DFT results

We ran r2SCAN+rVV10 on HfTi3N4 (space group Cmmm) and found that its ΔH$_{f}$ is -1.99 eV per atom.
When UFeAl<sub>2</sub> (space group Cmcm, No. 63) is calculated with DFT (r2SCAN), the compression modulus is 102 GPa.
When a (103)-oriented chalcopyrite ZnGeSb$_{2}$ surface is calculated with DFT (r2SCAN), the specific surface energy is 0.65 J/m2.
When SnCu$_{2}$K$_{2}$Te$_{4}$ (space group Ibam) is calculated with r2SCAN+rVV10, the ΔH$_{f}$ is -0.54 eV per atom.